Computed values

[DFT-HSE06] monoclinic ZrO2 (P21/c), Al on Zr's site next to interstitial F, charge -1, spin 1/2, about C1 symmetry, nucleus: Zr with 8 O at 2.05 to 2.36 Å, 2.23 Å from the atom with the most spin (remark: this charge is never the stable one; the isotropic part lacks core polarization): Zr-91 spin-dipolar hyperfine constant A_dip (A∥ = A_iso + 2A_dip) = 0.41 MHz
[DFT-r2SCAN] amorphous In-Ga-Zn oxide (In:Ga:Zn = 2:1:2), Zn atom (bonded to 4 O; 3.78 Å from the defect) at interstitial H (charge -1; as a hydroxyl; nearest metals Zn at 2.4 Å, In at 2.5 Å, Zn at 2.6 Å, Zn at 3.0 Å and In at 3.0 Å) (remark: not checked against measurements; a learned potential made the glass; it may ionize in a larger cell; metals trap two of the electrons, and in HSE06 such forms are almost never as stable as charge +1; includes a lasting rearrangement of the glass; without the cell's charged background, about 0.2 eV higher per unit of positive charge; with the core hole its sign may differ): Zn 1s XPS binding energy shift (initial-state approximation) referenced to the mean of all Zn sites in the defect-free film = -0.05 eV, ΔEB(Zn 1s, initial state) with respect to the same site in the defect-free cell = 0.10 eV
[r2SCAN-D4/SMD//B3LYP-D4] Si-N bond cleavage in Si(NHSiH3)(NH2)2-NH2 (silicon nitride cluster model) by HO2⁻ in water, O-O bond of HO2⁻ retained, 3 additional explicit water molecules, 1 M etchant, associative mechanism (remark: this method missed its lab check; the change with temperature is unreliable; ωB97M-V's Si-N barriers are far below those from measured etch rates): per-bond log10 TST rate (rate in s⁻¹) for 1 M etchant at T = 80 °C = 6.1
[r2SCAN+rVV10] near-interface W vacancy in the amorphous HfO2/monolayer WS2 stack, 3.1 Å into the monolayer WS2 from interface 2, at a site bonded to 6 S, Fermi level at the VBM of monolayer WS2, against bcc W (remark: one site in one model; includes a wider rearrangement of the stack; not converged with the cell's size; not checked against measurements): formation energy (q = +3) = 6.00 eV
[DFT-HSE06] diamond cubic Si (Fd-3m), B on Si's site next to S on Si's site, net spin 0 μB at charge +1 and 1 μB at charge 0: mass-weighted displacement ΔQ between charge states +1 and 0 = 0.64 amu^½ Å, maximum displacement of any atom between the q = +1 and q = 0 geometries = 0.04 Å
[PBEsol ΔSCF on r2SCAN+rVV10 geometries] a-HfO2 (6.7 F/nm²), O atom (bonded to H and C, and to Hf of the surface; donating an H bond to F) of intact adsorbed EtOH, adsorbed at a surface density of 0.84 × 10¹⁴ per cm² (remark: its lab check passed, but had no case like this; one small patch, and a learned potential made the glass; the surface is metastable, as it has a lower form; a bond of the surface opens): O 1s BE (vs. E_vac of the adsorbate-free surface, one-point calibration to experiment) = 539.24 eV, O 1s binding energy shift relative to the substrate peak = 3.46 eV
[r2SCAN+rVV10] monoclinic (P21/c) HfO2 with La on 12.5% of the cation sites and compensating vacancies on 3.12% of the O sites, with the dopants filling adjacent cation planes in turn, normal to the polar phase's b axis, stress-free, Hf28La4O62 cell: angle between the a and c axes of the monoclinic cell (β) = 97.4 °, V per cation = 35.50 Å^3
[TASK on r2SCAN+rVV10 geometries] Br_S-doped HfS2 (P-3m1) at 5.56% site fraction, 1.7×10²¹ Br/cm³, bulk layered host at its undoped r2SCAN+rVV10 lattice constants, regularly spaced neutral dopants, without spin-orbit effects (remark: not checked against measurements): n/ND = 1
[DD-r2SCAN] InGaZnO4 (IGZO) (P2/m, no. 10), lithium–tin defect pair (Li_Zn–Sn_Ga), ordered-cation model, N↑ − N↓ equivalent to 1 μB at q = +1 and 0 μB at q = 0 (remark: such values missed their lab check): accepting-mode phonon energy ħΩ for charge state +1, along the +1/0 configuration coordinate = 29 meV, reorganization energy in charge state 0, from the optimized geometry of charge state +1 = 1.36 eV, Huang–Rhys factor S for relaxation in charge state 0 from the geometry of charge state +1 = 37, accepting-mode phonon energy ħΩ for charge state 0, along the +1/0 configuration coordinate = 33 meV, full width at half maximum of the emission band at 0 K for electron capture at charge +1 = 0.54 eV
[DD-PBE0 on HSE06 geometries] hexagonal gallium(III) nitride, iron–tin defect pair (Fe_Ga–Sn_Ga), charge +1, spin 5/2, about Cs symmetry, nucleus: Ga with 4 N at 1.94 to 1.95 Å, 3.17 Å from the atom with the most spin, mean of 2 alike: ⁶⁹Ga quadrupolar coupling constant CQ = 3.55 MHz, net spin within the atom's Voronoi cell = 0.010 electrons
[DFT-r2SCAN] SiO2 (silicon dioxide) (P4_2/mnm, no. 136), rutile-type structure, uniaxial tension along [110], other stresses relaxed (remark: past the first instability in r2SCAN): tensile stress (true) at 5% extension = 22.7 GPa, tensile stress (true) at 7.5% extension = 29.4 GPa, tensile stress (true) at 10% extension = 33.3 GPa, tensile stress (true) at 12.5% extension = 35.2 GPa, tensile stress (true) at 15% extension = 35.8 GPa, tensile stress (true) at 17.5% extension = 35.0 GPa
[DD-r2SCAN] cubic yttria, zinc substituting for yttrium, Y sublattice position coordinated by 6 O atoms, mean separation 2.28 Å, total spin magnetization 2 μB (charge state +1), 1 μB (charge state 0) (remark: the same atoms are lower as another defect): mass-weighted displacement ΔQ between charge states +1 and 0 = 2.91 amu^½ Å, maximum displacement of any atom between the q = +1 and q = 0 geometries = 0.19 Å
[DFT-r2SCAN] a-InGaO (In:Ga = 1:1), O atom (bonded to 3 In and 1 Ga; 3.18 Å from the defect) at an O vacancy holding two H (charge 0; as two H on metals; the missing O was bonded to 2 In and 2 Ga; nearest metals Ga at 2.2 Å, Ga at 2.2 Å, In at 2.3 Å, In at 2.8 Å and In at 3.4 Å) (remark: such values missed their lab check; a learned potential made the glass): ¹⁷O C_Q = 3.31 MHz, asymmetry parameter of the nuclear quadrupole interaction = 0.71
[RPBE] Rh2Si (Pnma, no. 62), interstitial nitrogen atom (remark: not checked against measurements): relative formation energy of N (most stable site = 0) under extreme Si-rich conditions, at which a native defect forms at no energy cost = 0.70 eV, relative formation energy of N (most stable site = 0) at chemical potentials midway between the two limits = 0.05 eV
[DFT-r2SCAN] amorphous 3:2:1 indium-gallium-zinc oxide, O atom (bonded to 4 In; 3.08 Å from the defect) at an O vacancy holding one H (charge -1; as H on metal; the missing O was bonded to 2 In and 1 Ga; nearest metals In at 1.9 Å, In at 2.1 Å, Ga at 2.4 Å, Ga at 3.3 Å and Ga at 3.4 Å) (remark: such values missed their lab check; a learned potential made the glass; it may ionize in a larger cell; metals trap two of the electrons, and in HSE06 such forms are almost never as stable as charge +1; the sign means little, as η is near 1): ¹⁷O C_Q = 1.37 MHz, asymmetry parameter of the nuclear quadrupole interaction = 0.97
[PBEsol on HSE06 geometries] rutile (titania), technetium substituting for titanium, charge -2, spin 3/2, about Cs symmetry, nucleus: Ti with 6 O at 2.00 to 2.03 Å, 3.58 Å from the atom with the most spin (remark: not checked against measurements; this charge is never the stable one): ⁴⁷Ti quadrupolar coupling constant = 10.4 MHz